Simulation summary

We ran HSE06 hybrid DFT on Si on Hf's site next to a vacancy of Hf in monoclinic HfO2 [P21/c] (charge -3, spin 1/2, about C1 symmetry, nucleus: Hf with 7 O at 2.04 to 2.27 Å, 4.28 Å from the atom with the most spin) (remark: the isotropic part lacks core polarization) and found that its hafnium-177 hyperfine interaction tensor eigenvalue closest to zero is 1.25 MHz, its intermediate-magnitude principal value of the ¹⁷⁷Hf hyperfine tensor is 1.31 MHz and its ¹⁷⁷Hf HFC principal value Aii (greatest in magnitude) is 2.56 MHz.
When the Oᵢ–Hᵢ center in HfZrO₄ (HZO) [Pc, #7] (polar orthorhombic phase, Hf and Zr in alternate (001) planes, charge 0, spin 1/2, about C1 symmetry, nucleus: Hf with 8 O at 2.10 to 2.64 Å, 2.13 Å from the atom with the most spin) is calculated with HSE06 hybrid DFT (remark: this charge is never the stable one; the isotropic part lacks core polarization), the hafnium-177 hyperfine interaction tensor eigenvalue closest to zero is -10.9 MHz, the intermediate-magnitude principal value of the ¹⁷⁷Hf hyperfine tensor is -12.2 MHz and the ¹⁷⁷Hf HFC principal value Aii (greatest in magnitude) is -13.3 MHz.
We ran HSE06 hybrid DFT on B(Si) in hafnon (hafnium orthosilicate) (charge 0, spin 1/2, about Cs symmetry, nucleus: Hf with 8 O at 2.06 to 2.30 Å, 2.3 Å from the atom with the most spin) (remark: the isotropic part lacks core polarization) and found that its hafnium-177 hyperfine interaction tensor eigenvalue closest to zero is -10.5 MHz, its intermediate-magnitude principal value of the ¹⁷⁷Hf hyperfine tensor is -10.5 MHz and its ¹⁷⁷Hf HFC principal value Aii (greatest in magnitude) is -12.6 MHz.